First-principles data

## Sr$_{10}$RhRu$_{4}$O$_{20}$ (space group I4/m, tetragonal)
r²SCAN results
states at the Fermi level: 0.067 per eV per atom

## NbPd$_{2}$Cu (space group I4/mmm, tetragonal)
r²SCAN results
states at the Fermi level: 0.51 per eV per atom

## ScMg$_{2}$Pd (space group F-43m, cubic)
r²SCAN results
states at the Fermi level: 0.74 per eV per atom

## TaWCrMn (space group F-43m, cubic)
r²SCAN results
states at the Fermi level: 0.30 per eV per atom

## TiTc$_{4}$Al (space group Cmmm, orthorhombic)
r²SCAN results
states at the Fermi level: 0.38 per eV per atom

## ZrMn$_{4}$Si$_{2}$ (space group P4$_{2}$/mnm, tetragonal)
r²SCAN results
states at the Fermi level: 0.49 per eV per atom

## YBi$_{2}$F$_{11}$ (space group Ibam, orthorhombic)
r²SCAN results
states at the Fermi level: 0.062 per eV per atom

## Y$_{6}$Mg$_{5}$In (space group Cmmm, orthorhombic)
r²SCAN results
states at the Fermi level: 1.04 per eV per atom

## CaCo2Ga2 (space group P4/nmm)
r²SCAN results
states at the Fermi level: 0.52 per eV per atom

## NbFe$_{6}$Ge$_{6}$ (space group P6/mmm, hexagonal)
r²SCAN results
states at the Fermi level: 0.49 per eV per atom

## Mg$_{4}$PtAg$_{2}$ (space group R-3m, rhombohedral)
r²SCAN results
states at the Fermi level: 0.36 per eV per atom

## Mg$_{3}$AgIn (space group Pm-3m, cubic)
r²SCAN results
states at the Fermi level: 0.29 per eV per atom

## Hf2NiIr (space group P21/m)
r²SCAN results
states at the Fermi level: 0.62 per eV per atom

## Mg$_{3}$Pd$_{2}$Ga$_{2}$ (space group R-3m, rhombohedral)
r²SCAN results
states at the Fermi level: 0.24 per eV per atom

## CaMg$_{2}$Cu$_{3}$ (space group P6$_{3}$/mmc, hexagonal)
r²SCAN results
states at the Fermi level: 0.38 per eV per atom

## Hf$_{4}$MoAu$_{3}$ (space group P4/mmm, tetragonal)
r²SCAN results
states at the Fermi level: 0.79 per eV per atom

## Ti$_{2}$Mo$_{4}$Sn$_{3}$C$_{3}$ (space group C2/c, monoclinic)
r²SCAN results
states at the Fermi level: 0.60 per eV per atom

## MgCoSi$_{2}$ (space group Cmcm, orthorhombic)
r²SCAN results
states at the Fermi level: 0.33 per eV per atom

## Gd2GaGe (space group Amm2)
r²SCAN results
states at the Fermi level: 0.36 per eV per atom

## Ca2Al3 (space group Fdd2)
r²SCAN results
states at the Fermi level: 0.46 per eV per atom

## FeI$_{2}$F$_{2}$ (space group Cmmm, orthorhombic)
r2SCAN+U+rVV10 results
states at the Fermi level: 0.11 per eV per atom

## Co$_{2}$FeGe (space group P4/mmm, tetragonal)
r²SCAN results
states at the Fermi level: 0.23 per eV per atom

## K$_{3}$CaIr$_{2}$O$_{9}$ (space group P6$_{3}$/mmc, hexagonal)
r²SCAN results
states at the Fermi level: 0.36 per eV per atom

## U2In3Sn3 (space group Pmmm)
r²SCAN results
states at the Fermi level: 0.57 per eV per atom